PET-OMat-S (machine-learned potential) run on cubic Nb6IrNi (space group Pm-3), point defect Au_Ir, site fraction 1/4 finished: ΔE_sub = 1.4 eV
HSE run on triclinic Sn2GeSi11 (space group P1), point defect Ga_Sn (next to 2 Si and 2 Sn), site fraction 1/4 (remark: doubtful: it includes the strain energy of another functional's geometry) finished: ΔE_sub = -0.7 eV
GGA-PBEsol run on trigonal Zr6AuBi2 (space group P31m), point defect Nb_Zr (11-fold site), site fraction 1/18 finished: ΔE_sub = 1.2 eV
r²SCAN run on monoclinic WMo3P6As2 (space group Cm), point defect Te_P (site 2 of 6), site fraction 1/18 finished: ΔE_sub = 2.5 eV
r²SCAN run on L12 FePt3, point defect Rh_Fe, site fraction 1/8 (remark: not the ground state; doubtful) finished: ΔE_sub = 1.1 eV
r²SCAN run on monoclinic InAl5N4P2 (space group Cm), point defect Ge_Al (site 3 of 5), site fraction 1/15 (remark: doubtful: it includes the strain energy of another functional's geometry) finished: ΔE_sub = 2.4 eV
MACE-MPA-0+D3(BJ) (machine-learned potential) run on 2H-WS2, point defect Y_W, site fraction 1/8 finished: ΔE_sub = 0.5 eV
LDA run on triclinic Nb2O5 (space group P-1), point defect Ge_Nb, site fraction 1/8 (remark: doubtful: it includes the strain energy of another functional's geometry) finished: ΔE_sub = 6.6 eV
SG4 run on trigonal Nb10Ga6C (space group P-31m), point defect Si_Ga, site fraction 1/12 (remark: doubtful: it includes the strain energy of another functional's geometry) finished: ΔE_sub = -1.1 eV
MACE-MPA-0 (machine-learned potential) run on Ca2In5Ga (space group I4/mmm), Pb substituting for In (next to 4 Ca, 2 Ga and 6 In), 1 in 20 finished: ΔE_sub = 0.1 eV
r²SCAN run on CsCuZrSe3 (space group Cmcm), S substituting for Se (6-fold site), 1 in 18 finished: ΔE_sub = -0.3 eV
GGA-PBEsol run on tetragonal Ta2Si (space group I4/mcm), point defect Pt_Si, site fraction 1/8 finished: ΔE_sub = 0.5 eV
HSE run on Mo2Si (space group I4/mcm), Nb substituting for Mo, 1 in 16 finished: ΔE_sub = -0.6 eV
GGA-PBEsol run on Ba4SeTe3 (space group Pmmm), S substituting for Te (site 2 of 2), 1 in 12 finished: ΔE_sub = -0.6 eV
LDA run on trigonal Zr3NiCu2Al3 (space group P31m), point defect Fe_Cu, site fraction 1/6 (remark: doubtful: it includes the strain energy of another functional's geometry) finished: ΔE_sub = -0.3 eV
r²SCAN run on cubic TiW2Mn (space group F-43m), point defect Mo_Mn, site fraction 1/8 finished: ΔE_sub = -0.3 eV